Q: What does DFT-r2SCAN give for the 4H-SiC (000-1)/TiSi2 interface?
A: The specific interfacial energy is 2.37 J m⁻².